PBEsol gives Ga3AlP3As (space group Cm) (+3% biaxial strain in the (010) plane) an average volume per atom of 22 A^3/atom.